- Al₂MgGeN₄ (space group Pm), neutral magnesium on the germanium site (Mg_Ge), 32-atom cell, from the pure elements: DFT-HSE06 (remark: doubtful: it includes the strain energy of another functional's geometry) formation energy 2.9 eV
- magnesia (MgO) (space group P6₃mc), (101̄0) slab, 11.3 Å film: MACE-MPA-0 (machine-learned potential) surface energy 1.4 J/m²; vs experiment: MgO (Fm-3m): mean surface energy 1 J/m² (298 K)
- Co3Ni2Ag (space group P-6m2): DFT-r2SCAN formation energy 0.2 eV per atom
- CuPb2 (space group Fm-3m): PET-OMat-S (machine-learned potential) bulk modulus 41 GPa
- Bi₃In₄Au₃ (space group P3m1), copper at the gold position (Cu_Au) (next to 3 Au and 4 In), 1 in 9: DFT-r2SCAN lattice constant a 4.490 Å, lattice constant c 15.29 Å, mean distance from the doped site to its 7 nearest neighbours 2.671 Å, change in volume per atom -1.252 %
- NbSe2ICl (space group P-1), neutral Se vacancy (site 2 of 2), 30-atom cell: DFT (LDA) calculated widest gap near the Fermi level 0.859 eV, calculated gap between filled and empty levels 0.859 eV
- SnGeSSe3 (space group P21/m), Br substituting for S, 1 in 4: r²SCAN+D3(BJ) (remark: doubtful) lattice constant c 12.71 Å
- Nb₂Pb₃O₈ (space group R3̄m): TM calculated band gap 3.0 eV; vs experiment: Nb2Pb3O8 (phase not stated): band gap 2.72 eV
- Pt₂Co₃Fe₃ (space group Fmmm): DFT-PBEsol volume 12 Å³ per atom
- Ga₂SrB₂O₇ (space group R32), germanium at the gallium position (Ge_Ga), 25% Ge: DD-r²SCANH (remark: doubtful: the moment doesn't fit the electron count, so bands are partly filled on this k-mesh) calculated widest gap near the Fermi level 4.102 eV, calculated gap between filled and empty levels 0.000 eV, net spin moment of the cell 0.778 μB, largest spin moment on one atom 0.235 μB
- InCrHf₂ (space group P4/mmm), neutral chromium vacancy (V_Cr), 32-atom cell: DFT-r2SCAN mean outward shift of the defect site's first shell of neighbours -0.039 Å, largest shift of a host atom 0.039 Å
- NiFeY₂Ge₄ (space group Amm2), (010) slab, 8.2 Å film: DFT-HSE06 (remark: doubtful: the cells may differ in a second way, such as a distortion that only some of them made, so their differences needn't come from the stated change) work function 3.9 eV
- PdRb₂O₂ (space group Cmc2₁), (010) slab, 16.8 Å film: DFT-HSE06 mean distance to the nearest neighbour 2.317 Å, distance between the film's outermost nuclei 15.22 Å, shortest distance between two atoms 2.043 Å
- WK₂O₃S (space group P1̄), antimony at the sulfur position (Sb_S), 1 in 4: DFT-PBEsol substitution energy 3.4 eV
- Pd₃Hf₅ (space group P4/mmm), (110) slab, 9.1 Å film: DFT-HSE06 calculated band gap 0.0 eV
- SnSrRb₂Te₄ (space group I4̄2m), (001) slab, 8.0 Å film: PBEsol+D3(BJ) ionization energy 5.2 eV
- Hg₂CdTe₃ (space group F222): v2-sregTM density of states within about 0.2 eV of the Fermi level 0.378 states/eV per atom
- BiNO₄ (space group Aem2): r²SCAN+D3(BJ) (remark: doubtful) hole mass (harmonic mean over directions) 4.102 m_e
- Zn₃Pt (space group C2/m), neutral zinc vacancy (V_Zn) (site 2 of 3), 32-atom cell, Pt-rich: DFT-r2SCAN formation energy 0.3 eV
- trigonal potassium fluorogermanate, neutral oxygen interstitial defect (Oᵢ), 27-atom cell, from the pure elements: vdW-DF-cx (remark: doubtful: it includes the strain energy of another functional's geometry) formation energy 2.4 eV
- Ta₂Ti₃C₄ (space group C2/m), lead at the tantalum position (Pb_Ta), 1 in 6: DFT-r2SCAN lattice constant a 10.28 Å, lattice constant b 3.100 Å, lattice constant c 7.606 Å, mean distance from the doped site to its 4 nearest neighbours 2.482 Å, change in volume per atom 2.162 %
- CaLa2Ag2Al7 (space group R3m): r²SCAN+rVV10 density of states within about 0.4 eV of the Fermi level 0.403 states/eV per atom
- SiGe (space group P2₁/m), (010) slab, 5.9 Å film, hydrogen-capped: DFT-PBEsol electron affinity 3.3 eV
- Sc2Zn3In3 (space group Pmmm): optB88-vdW (remark: doubtful: it includes the strain energy of another functional's geometry) formation energy -0.3 eV per atom